Simulation summary

crystal, system, method, remark, result
MoCp(CO)2(NO) adsorbed on Mo(110) precovered with 1.1 (Cp) per nm², 1.75 nm² cell, optB88-vdW//rev-vdW-DF2, the same calculation in rev-vdW-DF2 missed its lab check on clean surfaces; it may split as it lands, ΔE_ads (negative for stable adsorption) -6.07 eV
a-InGaZnO (In:Ga:Zn = 5:1:6), "Zn atom (with a share of the trapped electrons; neighbours O at 1.92, 2.03 and 2.11 Å; nearest metal In at 2.56 Å; 1.76 Å from the defect) at an O vacancy holding one H (charge -1; as H on metal; the missing O was bonded to 2 In and 2 Zn; nearest metals Zn at 1.8 Å, In at 2.0 Å, Zn at 2.3 Å, In at 2.7 Å and In at 3.7 Å)", r2SCAN, "not checked against measurements; a learned potential made the glass; it may ionize in a larger cell; metals trap two of the electrons, and in HSE06 such forms are almost never as stable as charge +1; without the cell's charged background, about 0.2 eV higher per unit of positive charge; with the core hole its sign may differ", "Zn 1s BE shift (initial state only) vs. mean Zn BE of the defect-free film 0.63 eV; Zn 1s BE shift (initial state only, same atom, defective minus pristine) 0.62 eV"